{"formula": "Lu-Ni-Ga compound LuNiGa5", "sg": "P4/mmm", "xc": "PBEsol+DMFT", "largest persistent d-electron local moment in the paramagnet [μB]": 0.011, "highest instantaneous on-site magnetic moment of the d electrons [μB]": 0.982, "mass enhancement factor": 1.045}
{"formula": "TaCo4Ge5 (tantalum cobalt germanide)", "sg": "P4/mmm", "xc": "PBEsol+DMFT", "largest persistent d-electron local moment in the paramagnet [μB]": 0.351, "highest instantaneous on-site magnetic moment of the d electrons [μB]": 1.374, "mass enhancement factor": 1.472}
{"formula": "ordered FeSi0.25Ge0.75", "sg": "Im-3m", "xc": "PBEsol+DMFT", "largest persistent d-electron local moment in the paramagnet [μB]": 0.150, "highest instantaneous on-site magnetic moment of the d electrons [μB]": 1.642, "mass enhancement factor": 1.344}
{"formula": "L10 RhV", "xc": "PBEsol+DMFT", "largest persistent d-electron local moment in the paramagnet [μB]": 0.381, "highest instantaneous on-site magnetic moment of the d electrons [μB]": 1.921, "mass enhancement factor": 1.366}
{"formula": "RuNiGe2Si2", "sg": "R-3m", "xc": "PBEsol+DMFT", "largest persistent d-electron local moment in the paramagnet [μB]": 0.079, "highest instantaneous on-site magnetic moment of the d electrons [μB]": 1.393, "mass enhancement factor": 1.071}
{"formula": "V2Cr3Ru", "sg": "R-3m", "case": "on the lattice of Ta2Cr3Ru", "xc": "PBEsol+DMFT", "largest persistent d-electron local moment in the paramagnet [μB]": 0.671, "highest instantaneous on-site magnetic moment of the d electrons [μB]": 2.070, "mass enhancement factor": 1.515}
{"formula": "Mo2O3 (molybdenum oxide)", "sg": "R-3c", "case": "uniaxial [11-20] strain of +1%", "xc": "PBEsol+DMFT", "largest persistent d-electron local moment in the paramagnet [μB]": 0.000, "highest instantaneous on-site magnetic moment of the d electrons [μB]": 1.630, "mass enhancement factor": 1.145}
{"formula": "V-Ir-Ni compound V4IrNi3", "sg": "R-3m", "case": "under an applied pressure of 4.5 GPa", "xc": "PBEsol+DMFT", "largest persistent d-electron local moment in the paramagnet [μB]": 0.715, "highest instantaneous on-site magnetic moment of the d electrons [μB]": 2.044, "mass enhancement factor": 1.563}
{"formula": "SrMn2N3", "sg": "Cmcm", "xc": "PBEsol+DMFT", "largest persistent d-electron local moment in the paramagnet [μB]": 0.510, "highest instantaneous on-site magnetic moment of the d electrons [μB]": 1.987, "mass enhancement factor": 1.559}
{"formula": "MoLiPO", "sg": "Pmma", "case": "at the lattice parameters of LiMnPO", "xc": "PBEsol+DMFT", "largest persistent d-electron local moment in the paramagnet [μB]": 0.583, "highest instantaneous on-site magnetic moment of the d electrons [μB]": 1.805, "mass enhancement factor": 1.581}
{"formula": "NiSi2P3", "sg": "Cc", "xc": "PBEsol+DMFT", "largest persistent d-electron local moment in the paramagnet [μB]": 0.139, "highest instantaneous on-site magnetic moment of the d electrons [μB]": 0.987, "mass enhancement factor": 1.272}
{"formula": "Y2Rh6Al3B (yttrium rhodium aluminum boride)", "sg": "P-6m2", "xc": "PBEsol+DMFT", "largest persistent d-electron local moment in the paramagnet [μB]": 0.000, "highest instantaneous on-site magnetic moment of the d electrons [μB]": 1.163, "mass enhancement factor": 1.060}
{"formula": "Sc2FeCo3", "sg": "R-3m", "case": "+0.8% biaxial strain in the (0001) plane", "xc": "PBEsol+DMFT", "largest persistent d-electron local moment in the paramagnet [μB]": 1.280, "highest instantaneous on-site magnetic moment of the d electrons [μB]": 2.096, "mass enhancement factor": 2.209}
{"formula": "FePd8", "sg": "I4/mmm", "xc": "PBEsol+DMFT", "largest persistent d-electron local moment in the paramagnet [μB]": 3.087, "highest instantaneous on-site magnetic moment of the d electrons [μB]": 3.185}
{"formula": "Ti2Si2O7", "sg": "C2/m", "case": "uniaxial [010] strain of +1.5%", "xc": "PBEsol+DMFT", "largest persistent d-electron local moment in the paramagnet [μB]": 0.961, "highest instantaneous on-site magnetic moment of the d electrons [μB]": 1.304}
{"formula": "Co3P2O8", "sg": "P-1", "xc": "PBEsol+DMFT", "largest persistent d-electron local moment in the paramagnet [μB]": 2.903, "highest instantaneous on-site magnetic moment of the d electrons [μB]": 2.924}